| crystal | space group | system | functional | valence band maximum below the vacuum level [eV] |
|---|---|---|---|---|
| NiWO4 | P2/c | (001) surface, 4.9 Å film | DFT (PBEsol) | 6.49 |
| GeSeSn2Te2(11-20) surface | P3m1 | 4.3 Å thin film | DFT (PBEsol) | 4.82 |